Calculated properties

A Ga atom (bonded to 4 O; 2.77 Å from the defect) at interstitial H (charge +1; as a hydroxyl; nearest metals Ga at 2.5 Å, Ga at 2.7 Å, In at 2.7 Å, In at 2.7 Å and Ga at 2.8 Å) in amorphous In-Ga-O with In:Ga = 1:1 was studied in HSE06 on r²SCAN geometries (remark: such values missed their lab check; a learned potential made the glass), where its quadrupole coupling C_Q of ⁷¹Ga equals -11.6 MHz.
Within ωB97M-V with measured sublimation enthalpies, the reaction 4/3 RuOF4(g) + 2/3 Si2H6(g) → Ru(s) + 1/3 RuO4(g) + 4/3 SiF4(g) + 2 H2(g) (remark: this method missed its lab check) is found to have a reaction enthalpy at 298 K of -12.83 eV.
Within harmonic transition-state theory on r²SCAN+rVV10//rev-vdW-DF2, Hf–CH2 bond cleavage in adsorbed Hf(CH2), giving Hf* + CH2*, on Hf/N-terminated HfN(100) (remark: the same calculation in rev-vdW-DF2 missed its lab check on barriers; the program warned about an electronic state) is found to have a log10 of the forward rate constant in s⁻¹ (200 °C) of -8.2, a log10 of the forward rate constant in s⁻¹ (300 °C) of -4.5, a log10 of the forward rate constant in s⁻¹ (400 °C) of -2.0 and a log10 of the backward rate constant in s⁻¹ (300 °C, per site at unit coverages) of 7.8.
Tl on Si's site in diamond cubic Si [Fd-3m] (charge 0, spin 1/2, about C3v symmetry, nucleus: Si with 3 Si at 2.32 to 2.35 Å and 1 Tl at 2.53 Å, 4.14 Å from the atom with the most spin, mean of 3 alike) was studied in PBEsol on HSE06 geometries (remark: probably depends on the cell's size), where its net spin on the atom (in its Voronoi cell) equals 0.019 electrons.
The reaction C4H10N* → C4H9N + H* at a full inhibitor layer of butylamine (bound by BuNH2 → C4H10N* + ½ H2; 6.1 per nm²) on bare W(110) (1.48 nm² cell) was studied in rev-vdW-DF2//r²SCAN+rVV10 (remark: r2SCAN+rVV10 missed its lab check on layers' densities and losses), where its activation barrier equals 0.98 eV, its reaction energy (to the adsorbed products) equals 0.43 eV, its reaction energy (to the separated products) equals 1.58 eV and its desorption energy of the gaseous product equals 1.15 eV.
Within DFT (PBEsol), Mg on C's site in 4H-SiC [P63mc] (4H polytype, quasi-cubic (k) C site, neutral, Mg relaxed off the site, like an interstitial beside a vacancy) (remark: from a small supercell, whose images affect the defect strongly) is found to have a distance from Mg to C (the nearest C among the neighbors of Mg and of its starting site) of 2.08 Å, a stretching force constant between Mg and C (the nearest C among the neighbors of Mg and of its starting site) of 6.5 eV/Å², a distance from Mg to C (the 2nd to 3rd nearest C among the neighbors of Mg and of its starting site) of 2.12 Å, a stretching force constant between Mg and C (the 2nd to 3rd nearest C among the neighbors of Mg and of its starting site) of 5.0 eV/Å², a distance from Mg to Si (the 2 nearest Si among the neighbors of Mg and of its starting site) of 2.26 Å and a stretching force constant between Mg and Si (the 2 nearest Si among the neighbors of Mg and of its starting site) of 12.0 eV/Å².
Within r²SCAN+rVV10//rev-vdW-DF2, the surface reaction BH(ads) → B(ads) + H(ads) on Cu(111) (remark: the same calculation in rev-vdW-DF2 missed its lab check) is found to have an activation barrier from the adsorbed reactant of 1.20 eV.
An isolated [111] wire in vacuum, 0.93 nm in diameter, of scandium trialuminide (Al3Sc) [Pm-3m] (28-atom Al21Sc7 repeat unit) was studied in RPBE on rescaled r²SCAN geometries (remark: this method missed its lab check on elements' work functions; run without spin, though it may be magnetic), where its work function equals 3.67 eV.
A Ge atom (bonded to 2 O at 1.76 to 1.78 Å and 2 Ge at 2.47 Å; 0.6 Å into the Ge from the interface) in a stack of SiO2 on (001)-oriented Ge was studied in HSE06 ΔSCF (remark: atoms' shifts narrowly missed their lab check; one small model of the interface), where its core-level Ge 2p binding-energy shift (relative to the mean line inside the Ge) equals 0.91 eV.
(1,3-cyclohexadiene)(p-cymene)ruthenium adsorbed on a full inhibitor layer of bis(dimethylamino)dimethylsilane (bound by SiMe2(NMe2)2 + H* → SiC4H12N* + C2H7N; 0.7 per nm²) on methyl-functionalized amorphous SiO2 (model of SiOCH) with 2.8 Si-CH3/nm² and 1.4 OH/nm² (surface cell area 1.45 nm²) was studied in rev-vdW-DF2//r²SCAN+rVV10 (remark: not checked against measurements; one patch of a glass that a learned potential made; the slab may have a lower form), where its molecular adsorption energy (negative if bound) equals -0.77 eV.
Bi7Cu4S12 [C2/m] (relaxed using the r2SCAN functional, b the shortest axis and a the longest) was studied in r²SCAN with spin–orbit coupling + Boltzmann transport with a constant mean free path (remark: the same calculation in r2SCAN missed its lab check; a component's sign depends on the scattering that is assumed; so anisotropic that a polycrystal's value can lie far from the mean), where its ordinary weak-field Hall coefficient at 295 K (negative if electron-like) (averaged over directions) equals -51.3 ×10⁻¹⁰ m³/C.
An O atom (neighbours Zn at 1.98 Å (which has 4 O), Zn at 2.01 Å (4 O), Zn at 2.12 Å (4 O), In at 2.25 Å (5 O); 2.31 Å from the defect) at interstitial H (charge 0; as H on metal; nearest metals Zn at 1.8 Å, Zn at 2.4 Å, Zn at 2.4 Å, Zn at 2.7 Å and Zn at 3.1 Å) in amorphous multicomponent oxide with In, Ga and Zn cations in a mole ratio of 1:1:2 was studied in LAK on r²SCAN geometries (remark: a learned potential made the glass; this form is never the stable one in HSE06), where its net s spin on the atom (in its PAW sphere) equals 0.006 electrons and its net p spin on the atom (in its PAW sphere) equals 0.137 electrons.